Computed values

Compound	Case	Functional	Remark	Core-level C 1s binding energy (from the vacuum level of the adsorbate-free surface, calibrated to one measured line) [eV]
hydroxylated α-cristobalite SiO2(101) (single silanols, 4.9 OH/nm²)	C atom (bonded to 3 H and Ga; one of 2 alike) of intact adsorbed GaMe2Cl, adsorbed at an areal density of 0.61/nm²	r2SCAN ΔSCF on r2SCAN+rVV10 geometries	its lab check passed, but had no case like this	289.33
bare monoclinic-phase HfO2 (-111) substrate	C atom (in C4H10Ga; bonded to 2 H, C and Ga; one of 2 alike) of the adsorbed product of the step GaEt3 → GaEt2* + Et*, adsorbed at an areal density of 0.76/nm²	r2SCAN ΔSCF on r2SCAN+rVV10 geometries	its lab check passed, but had no case like this; the product may have lower forms	289.02